α-quartz SiO2(0001) with 9.7 geminal silanols per nm², S atom (bonded to O and Si of the surface) of reacted atomic S (turned into HOS (with OH from the slab, on Si)), coverage 0.70 per nm² by HSE06 ΔSCF on r²SCAN+rVV10 geometries (remark: not checked against measurements; other products may be lower) -> core-level S 2p3/2 binding-energy shift (relative to S bonded to 2 H in gaseous H2S) -0.57 eV
bare Si(111), with adatoms and rest atoms (2×2), S atom (in C2H5S; bonded to C, and to Si of the surface) of reacted EtSH (split into C2H5S (on Si) and H (on Si)), coverage 0.65 per nm² by HSE06 ΔSCF on r²SCAN+rVV10 geometries (remark: not checked against measurements; the real surface's full reconstruction is left out; other products may be lower) -> core-level S 2p3/2 binding-energy shift (relative to S bonded to H and C in gaseous EtSH) -2.47 eV
a-HfO2 (6.7 OH/nm²), S atom (bonded to 4 F) of intact adsorbed SF4, at a coverage of 0.84/nm² by HSE06 ΔSCF on r²SCAN+rVV10 geometries (remark: not checked against measurements; one small patch, and a learned potential made the glass; less sure, as electrons probably drifted into a level that the hole pulls down) -> core-level S 2p3/2 binding-energy shift (relative to S bonded to 4 F in gaseous SF4) -2.14 eV
β-Si3N4(10-10) slab terminated by 4.5 NH2 and 4.5 NH per square nanometer of surface, S atom (in SH; bonded to H, and to Si of the surface; donating an H bond to N) of the adsorbed product of the step NH2* + H2S → SH* + NH3, at a coverage of 0.76/nm² by PBEsol ΔSCF on r²SCAN+rVV10 geometries (remark: not checked against measurements; the product may have lower forms) -> core-level S 2p3/2 binding-energy shift (relative to S bonded to 2 H in gaseous H2S) -4.12 eV